Computed values

mBEEF gives Mg2LaAs2 (P-3m1) (+4.5% biaxial strain parallel to (0001), zero out-of-plane strain) a D(E) averaged from about 0.2 eV below to about 0.2 eV above E_F of 0.486 states/eV per atom, an E_strain of 40.69 meV/atom and a half-trace of the in-plane stress tensor (compression negative) of 5.545 GPa.
rev-vdW-DF2 predicts that As2Ga2S3Te3 (R3m) has a D(E) averaged from about 0.2 eV below to about 0.2 eV above E_F of 0.193 states/eV per atom.
AM05 gives CoNiMn2 (P-6m2) a D(E) averaged from about 0.2 eV below to about 0.2 eV above E_F of 1.465 states/eV per atom.
BEEF-vdW predicts that Pt2Zr2O (P4/mmm) has a D(E) averaged from about 0.2 eV below to about 0.2 eV above E_F of 0.745 states/eV per atom, a modulus of rigidity (Hill average) of 48.36 GPa, a VRH-averaged elastic modulus E of 132.3 GPa, an elastic constant C11 of 271.7 GPa, an elastic constant C12 of 133.6 GPa and an elastic constant C13 of 108.5 GPa.
PBEsol predicts that RhCu3Al3 (R3m) has a D(E) averaged from about 0.2 eV below to about 0.2 eV above E_F of 0.395 states/eV per atom.
PBEsol+SOC gives Ba2HfMoO6 (Fm-3m) a D(E) averaged from about 0.2 eV below to about 0.2 eV above E_F of 0.435 states/eV per atom.
WC gives B1 InP (uniaxial [110] strain of +2.4%) a D(E) averaged from about 0.2 eV below to about 0.2 eV above E_F of 0.554 states/eV per atom and an average electron speed at the Fermi level of 7.212 10⁵ m/s.
r2SCAN predicts that Pd6CoAl2 (Fmmm) (-1% biaxial strain in the (001) plane) (remark: doubtful: the cells may be in different spin or electronic states, so their differences needn't come from the stated change) has a D(E) averaged from about 0.2 eV below to about 0.2 eV above E_F of 0.581 states/eV per atom, a near-E_F spin polarization of -49.37 % and a maximum site-projected spin moment of 2.111 μB.
PBEsol gives Ta2FeIr3 (Cmmm) a D(E) averaged from about 0.2 eV below to about 0.2 eV above E_F of 0.480 states/eV per atom, a modulus of rigidity (Hill average) of 153.3 GPa, a VRH-averaged elastic modulus E of 395.9 GPa, a Voigt-Reuss-Hill Poisson ratio ν_VRH of 0.292, a longitudinal wave velocity of the polycrystalline aggregate of 5.224 km s⁻¹ and a polycrystalline shear wave velocity of 2.834 km s⁻¹.
SOGGA gives V2Ru3Ir3 (R-3m) a D(E) averaged from about 0.2 eV below to about 0.2 eV above E_F of 0.757 states/eV per atom.
LAK predicts that TiMoGe4 (F222) has a D(E) averaged from about 0.2 eV below to about 0.2 eV above E_F of 0.396 states/eV per atom.
EV93 predicts that Cu2NF (I41/amd) has a D(E) averaged from about 0.2 eV below to about 0.2 eV above E_F of 0.827 states/eV per atom.
r2SCAN gives LaIrSbO6 (P312) ((0001) plane strained biaxially by -1.5%) a D(E) averaged from about 0.2 eV below to about 0.2 eV above E_F of 0.495 states/eV per atom, a near-E_F spin polarization of -98.99 %, a maximum site-projected spin moment of 0.650 μB, an E_strain of 5.542 meV/atom and a half-trace of the in-plane stress tensor (compression negative) of -3.948 GPa.
PBEsol gives Ta2Ru (C2/m) (uniaxial [100] strain of -1.2%) a D(E) averaged from about 0.2 eV below to about 0.2 eV above E_F of 0.706 states/eV per atom, an E_strain of 1.535 meV/atom and an axial stress under uniaxial loading (tensile positive) of -2.511 GPa.
rev-vdW-DF2 predicts that TiNbSe2Te2 (P3m1) (on the lattice of HfNbSe2Te2) has a D(E) averaged from about 0.2 eV below to about 0.2 eV above E_F of 0.642 states/eV per atom.
HSE06 gives AuZrP2 (P4/nmm) (with the lattice vectors of CuZrP2) a D(E) averaged from about 0.2 eV below to about 0.2 eV above E_F of 0.252 states/eV per atom.